Crystal & Symmetry & System & Method & Longitudinal speed of sound in a polycrystal [km/s] & Transverse speed of sound in a polycrystal [km/s] & Elastic Debye temperature [K] & lab value \\
\hline
half-Heusler NiTiSi & - & - & PET-OMat-S (machine-learned potential) & 7.089 & 4.181 & 566.2 & - \\
zinc-blende cadmium telluride & F$\bar{4}$3m, no. 216 & - & PET-OMAD-S (machine-learned potential) & 3.183 & 1.528 & 157.5 & longitudinal speed of sound = 3.35 km/s (zincblende), transverse speed of sound = 1.7 km/s (zincblende, 300 K), Debye temperature = 163 K (sphalerite, 0 K) \\
beta-lead fluoride & - & - & PBEsol & 3.711 & 1.740 & 226.5 & longitudinal speed of sound = 3.431 km/s (fluorite, 300 K, Hill average of single-crystal elastic constants, ultrasonic pulse), transverse speed of sound = 1.7 km/s (fluorite, 298 K, Hill average of single-crystal elastic constants, resonance), Debye temperature = 225 K (cubic, single crystal) \\
cubic Al$_4$PN$_3$ & P$\bar{4}$3m, no. 215 & - & PET-OMAD-S (machine-learned potential) & 9.262 & 4.953 & 706.8 & - \\
rock-salt MgS & Fm-3m & -1.5% uniaxial strain along [110] & PBEsol & 7.578 & 4.549 & 580.0 & - \\
cubic Ta$_3$HfC$_4$ (tantalum hafnium carbide) & Pm$\bar{3}$m, no. 221 & - & PET-MAD-S 1.6 (machine-learned potential) & 5.683 & 3.283 & 482.6 & - \\
cubic silver iodide (AgI) & F$\bar{4}$3m, no. 216 & - & PET-OMAD-S (machine-learned potential) & 2.582 & 0.902 & 94.48 & longitudinal speed of sound = 2.28 km/s (B3, polycrystal), transverse speed of sound = 0.86 km/s (B3, polycrystal), Debye temperature = 134 K (zincblende) \\
zinc-blende copper(I) bromide & - & - & PET-OMAD-S (machine-learned potential) & 3.525 & 1.365 & 164.9 & longitudinal speed of sound = 3.33 km/s (single crystal, low temperature, resonant Brillouin scattering), Debye temperature = 207 K (300 K) \\
zinc-blende cadmium sulfide & - & +1.5% biaxial strain parallel to (110) & PBEsol & 4.124 & 1.944 & 222.7 & unstrained CdS (P63mc): transverse speed of sound = 1.79 km/s; unstrained CdS (wurtzite, P63mc): longitudinal speed of sound = 4.24 km/s, Debye temperature = 215 K (calorimetric, low-temperature limit) \\
cubic NbMo intermetallic & Pm$\bar{3}$m, no. 221 & - & PET-OMAD-S (machine-learned potential) & 5.365 & 2.429 & 321.6 & Nb0.5Mo0.5 (alloy, bcc, Im-3m): Debye temperature = 380 K (calorimetric) \\
cubic boron nitride (BN) & F$\bar{4}$3m, no. 216 & - & rev-vdW-DF2 & 15.97 & 10.51 & 1892 & longitudinal speed of sound = 16420 m/s (zinc blende, average calculated from measured elastic moduli), transverse speed of sound = 11200 m/s (zinc blende, orientational average, inelastic X-ray scattering), Debye temperature = 1700 K (zincblende) \\
cubic antiperovskite K$_3$OI & - & - & MACE-MPA-0 (machine-learned potential) & 3.475 & 2.020 & 210.3 & - \\
elpasolite InNaK$_2$F$_6$ & - & - & PET-OMAD-S (machine-learned potential) & 4.475 & 2.490 & 328.4 & - \\
cubic ordered Mg$_{0.75}$Zn$_{0.25}$O & Pm$\bar{3}$m, no. 221 & -2% biaxial strain parallel to (001) & PBEsol & 8.643 & 5.098 & 801.7 & - \\
zinc-blende HgSe & F-43m & - & PBEsol & 2.974 & 1.345 & 146.9 & Debye temperature = 151 K (zincblende, from elastic constants, low-temperature limit) \\
cubic TiRuIrAl intermetallic & F$\bar{4}$3m, no. 216 & - & PBEsol & 6.275 & 3.584 & 495.0 & - \\